First-principles data

crystal & symmetry & system & theory & result \\
\hline
iron aluminum oxide (Fe3AlO6) & R3, no. 146 & - & GGA-PBE & density ρ 4.924 g cm⁻³; average distance from each atom to its closest neighbor 1.913 Å; a 4.975 Å; c 13.71 Å; average distance from the Al site to its 6 nearest neighbors 1.934 Å \\
scandium gallium aluminum oxide (ScGaAl2O6) & R3, no. 146 & - & GGA-PBEsol & a 4.987 Å; c 13.35 Å; density ρ 4.583 g cm⁻³; average distance from each atom to its closest neighbor 1.912 Å \\
Cl12Cs4GeZr & R-3m, no. 166 & - & GGA-PBEsol & static k value 6.4 \\
chalcopyrite MgSiP2 & I-42d & - & GGA-PBEsol & ΘD (elastic) 451.7 K \\
ordered Ge0.25Si0.75O2 & Cmmm, no. 65 & -0.8% biaxial strain in the (001) plane & GGA-PBEsol & static k value 11.1 \\
ZrNbCN & P4mm & P4mm order with 33% unlike pairs & GGA-PBE & density of electronic states g(E) within roughly 0.4 eV on either side of the Fermi level 0.388 states/eV per atom; energy relative to the P4mm ordering with 17% unlike pairs -10.90 meV per atom \\
D022 Al3Nb & I4/mmm, no. 139 & at 1.5 GPa & PET-OMAD-S (machine-learned potential) & cell volume per atom 15.5 Å³/atom \\
AlHO2 & Pmn21, no. 31 & - & WC & lowest zone-centre optic mode frequency (negative when imaginary) 177.1 1/cm \\